Calculated properties

| compound | space group | system | theory | remark | result |
|---|---|---|---|---|---|
| Ca1 O6 Pb1 Sn2 | #25 | 6 GPa | PBEsol | - | average volume per atom 12.9 A^3/atom |
| Si3Ge7 | I-4m2 | - | HSE06 | - | theoretical E_gap 0.95 eV |
| Cd6 Hg2 S7 Se1 | #156 | - | PBEsol | - | enthalpy of formation -0.50 eV per atom |
| O12 Sb6 W1 | #148 | - | r2SCAN | doubtful | hole effective mass (harmonic mean over directions) 1.275 m_e |
| Cl1 F1 Na1 | #139 | - | LDA | doubtful: it includes the strain energy of another functional's geometry | enthalpy of formation -1.97 eV per atom |
| Ta5 Ti3 | #229 | at the lattice parameters of Ta5W3 | PBEsol | - | near-Fermi-level density of states (DOS, window half-width ≈ 0.2 eV) 1.706 states/eV per atom |
| Rb4TeSSe4 | Cm | - | HSE06 | - | average volume per atom 35.9 A^3/atom |
| SrSi4O9 | C2 | - | MACE-MPA-0 (machine-learned potential) | - | bulk modulus 146 GPa |
| NaBa2O6At | Fm-3m | -3.6% uniaxial strain along [001], other dimensions held | PBEsol | - | theoretical E_gap 1.13 eV |
| Ag1 Bi2 Hg1 Sr2 | #156 | biaxially strained by +1.5% in the (0001) plane, cell otherwise fixed | r2SCAN | - | near-Fermi-level density of states (DOS, window half-width ≈ 0.4 eV) 0.235 states/eV per atom; energy difference ΔE with respect to the unstrained lattice 4.738 meV atom⁻¹; ⟨σ∥⟩ (tension positive) 1.526 GPa |
| Co4 Cu1 Fe1 Pt6 | #25 | - | HSE06 | doubtful: the cell isn't fully relaxed | theoretical E_gap 0.00 eV |
| delta-NbNi3 | - | - | HSE06 | - | near-Fermi-level density of states (DOS, window half-width ≈ 0.2 eV) 0.397 states/eV per atom |